RPBE//rev-vdW-DF2 gives PFO* → PO* + F* on Mo(110) (remark: not checked against measurements) an energy of reaction with all species adsorbed separately of -0.54 eV.

optB88-vdW//rev-vdW-DF2 predicts that AlCl3* → AlCl2* + Cl* on Ru(0001) (remark: this method puts whole depositions too far uphill) has an energy of reaction with all species adsorbed separately of -0.29 eV.

r²SCAN+rVV10 predicts that the reaction O-H* + O-AlMeCl* → (O)2AlCl* + CH4 (later ligand exchange; following O-H* + AlMe2Cl → O-AlMeCl* + CH4; the grafted Al is bonded to one O and one OH of the surface) on amorphous SiO2 with 4.1 OH per nm² (1.45 nm² cell) (remark: not checked against measurements; one patch of a glass that a learned potential made) has an E_rxn to fully separated products of 0.12 eV, a reaction energy to the separated products at the best site found of -0.27 eV, an energy of reaction to the adsorbed products (desorption not included) of -0.20 eV and an E_des (product) of 0.32 eV.

r²SCAN+rVV10 predicts that the etch step *RhF2 + *F → RhF3(g) (the Rh is an adatom, and takes F from the terrace) on Rh(111) whose terrace holds 1.0 F atoms per nm² (0.99 nm² surface cell) (remark: not checked against measurements; r2SCAN+rVV10's magnetism here may be an artefact) has a ΔE_rxn before desorption of the products of 0.37 eV and a reaction energy with the product kept adsorbed in its lowest-energy geometry found of 0.15 eV.